First-principles data

At the HISS level, interstitial H near the interface of Al2O3 on cation-terminated In0.5Ga0.5As(001) (4.3 Å into the In0.5Ga0.5As from interface 1, the upper cation-terminated (001) face of In0.5Ga0.5As against Al2O3, bonded to 1 As at charge +1, bonded to 1 Ga at charge -1) (remark: one site in one model; a metastable level in HSE06; the same calculation in HSE06 missed its lab check) shows a transition level above valence band of In0.5Ga0.5As (0/-1) of 0.58 eV.